Calculated properties

transition-state theory on r2SCAN+rVV10 run on pristine Cu(111), reaction [C4H9S]* + HfCl4 → Cl* + [C4H9S]HfCl3 at a full inhibitor layer of butanethiol (bound by BuSH → C4H9S* + ½ H2; 6.1 per nm²), less one molecule per cell,, supercell area 1.48 nm², p_gas = 10 Pa (remark: not checked against measurements; from a constrained structure, not a true saddle; the products lie above the transition state; the separated products may be too high; the top may be a constrained point on the way into the layer; with estimated vibrations) finished: log10 of the net rate per site in s⁻¹ at 150 °C, for this reaction in the absence of competing ones = -6.2, log10 of the net rate per site in s⁻¹ at 250 °C, for this reaction in the absence of competing ones = -5.2, log10 of the net rate per site in s⁻¹ at 350 °C, for this reaction in the absence of competing ones = -4.4
transition-state theory on r2SCAN+rVV10 run on methylated amorphous SiO2 with 2.8 × 10¹⁴ Si-CH3/cm² and 1.4 × 10¹⁴ OH/cm² (SiOCH model), reaction O-H* + Ru(tmm)(CO)3 → O-Ru(CO)3(tmm·H)* (Ru(tmm)(CO)3 = tricarbonyl(trimethylenemethane)ruthenium) at a full inhibitor layer of butyltrihydroxysilane (bound by Si(nBu)(OH)3 → SiC4H11O3* + H*; 2.8 per nm²), supercell area 1.45 nm², p_gas = 10 Pa (remark: not checked against measurements; from a constrained structure, not a true saddle; one patch of a glass that a learned potential made; the product can fall back, so it assumes a further step that takes 1 s; the slab may have a lower form; the true top may be higher; with estimated vibrations) finished: log10 of the net rate per site in s⁻¹ at 150 °C, for this reaction in the absence of competing ones = -23.5, log10 of the net rate per site in s⁻¹ at 250 °C, for this reaction in the absence of competing ones = -21.7, log10 of the net rate per site in s⁻¹ at 350 °C, for this reaction in the absence of competing ones = -20.4